First-principles data

ordered Mg0.125Cd0.75Zn0.125S (P-42m, no. 111) (at 1 GPa) was studied in DFT (PBEsol), where its electron effective mass m* equals 0.15 mₑ. CS2 (Cmce) (at 1 GPa) was studied in HSE06+D3, where its electron effective mass m* equals 0.94 mₑ. Within HSE06 hybrid DFT, MgO (Pm-3m) (at 8 GPa) is found to have an electron effective mass m* of 0.32 mₑ. ordered In0.4Al0.6P (R3m, no. 160) (+2% biaxial strain in the (0001) plane, other dimensions held) was studied in TPSS, where its electron effective mass m* equals 0.36 mₑ. Cs3ScF6 (Fm-3m) (on the lattice of Cs3TbF6) was studied in HSE06 hybrid DFT, where its electron effective mass m* equals 0.48 mₑ. Within r2SCAN meta-GGA, ordered Hg0.6Zn0.4S (I-4m2, no. 119) is found to have an electron effective mass m* of 0.08 mₑ. H5PCl2 (Imm2) was studied in r2SCAN+D3(BJ), where its electron effective mass m* equals 0.50 mₑ. alpha-KrF2 (at 2 GPa) was studied in DFT-LDA, where its electron effective mass m* equals 0.77 mₑ.